GGA-PBEsol gives the band of the Hf-O stretch of OH bonded to Hf (3 modes per cell) on OH-terminated amorphous HfO2 (6.7 OH nm⁻²) (cell area 1.2 nm²) (remark: one small patch, and a learned potential made the glass) an average length of the stretching bonds of 2.019 Å.

r²SCAN gives an O atom (bonded to 2 In and 1 Ga; 2.97 Å from the defect) at interstitial H (charge -1; as a hydroxyl; nearest metals In at 2.3 Å, Ga at 2.5 Å, In at 2.5 Å, Ga at 2.8 Å and Zn at 3.0 Å) in amorphous InGaZnO4 (cooled at 3 K/ps) (remark: such values missed their lab check; a learned potential made the glass; metals trap two of the electrons, and in HSE06 such forms are almost never as stable as charge +1) a ¹⁷O quadrupolar coupling constant C_Q of 4.86 MHz and an asymmetry parameter of the nuclear quadrupole interaction of 0.69.

PBEsol ΔSCF on r2SCAN+rVV10 geometries predicts that a Cl atom (in a molecule with no bond to the surface; bonded to Si; accepting 2 H bonds from O) of intact adsorbed SiMe3Cl on amorphous SiO2 with 4.1 OH per nm² (coverage 0.69 per nm²) (remark: not checked against measurements; one small patch, and a learned potential made the glass; the surface is metastable, as it has a lower form) has a ΔE_B(Cl 2p3/2) vs. Si-bound Cl in SiMe3Cl(g) of 0.07 eV.

DD-PBE0 on HSE06 geometries predicts that N substituting for O in hafnon (hafnium silicate) (charge +2, spin 1/2, about C1 symmetry, nucleus: N with 1 O at 1.41 Å, 1 Si at 1.84 Å and 1 Hf at 2.19 Å, part of the defect and with the most spin) (remark: a lower, rearranged state exists) has a ¹⁴N isotropic hyperfine coupling constant of 39.7 MHz, a dipolar hyperfine coupling T of ¹⁴N (A∥ = A_iso + 2T) of 42.8 MHz, a ¹⁴N quadrupole coupling constant e²qQ/h of -6.65 MHz and a net unpaired spin inside the atomic Voronoi polyhedron of 0.809 electrons.

r²SCAN predicts that an In atom (with a share of the trapped electrons; neighbours O at 2.08, 2.14, 2.23 and 2.28 Å; nearest metal In at 2.76 Å; 2.11 Å from the defect) at an O vacancy holding one H (charge -1; as H on metal; the missing O was bonded to 2 In and 1 Zn; nearest metals In at 1.6 Å, In at 2.1 Å, In at 2.2 Å, Zn at 2.6 Å and Zn at 3.1 Å) in amorphous In-Ga-Zn-O (In:Ga:Zn = 3:1:1) (remark: not checked against measurements; a learned potential made the glass; it may ionize in a larger cell; metals trap two of the electrons, and in HSE06 such forms are almost never as stable as charge +1; without the cell's charged background, about 0.2 eV higher per unit of positive charge; with the core hole its sign may differ) has a ΔE_B(In 1s, initial state) with respect to the pristine-film In average of 0.22 eV and an initial-state In 1s core-level binding energy shift relative to the same atom in the defect-free structure of 0.11 eV.

B2GP-PLYP-D3(BJ)//ωB97X-D3(BJ) predicts that the reaction BaF(g) + e⁻ → Ba⁺(g) + F⁻(g) + e⁻ (remark: not checked against measurements) has a thermochemical threshold at 0 K of 7.68 eV.

harmonic transition-state theory on RPBE//rev-vdW-DF2 predicts that the dissociation step CHOH(ad) → CH(ad) + OH(ad) on β-Mo2N(001) with mixed Mo/N termination (remark: the saddle has no imaginary mode on a rigid slab) has a log10 of the reverse rate constant in s⁻¹ at 300 °C, per site at unit coverages of -3.7.

GGA-PBEsol gives interstitial F in RuSi [Pm-3m] (remark: not checked against measurements; a host atom left its site as it relaxed) a formation energy above that of the most favorable F site, at the Ru-rich extreme where the formation energy of a native defect falls to zero of 2.90 eV, a formation energy above that of the most favorable F site, at the Si-rich extreme where the formation energy of a native defect falls to zero of 3.11 eV and a formation energy above that of the most favorable F site, for chemical potentials at the middle of their allowed range of 2.33 eV.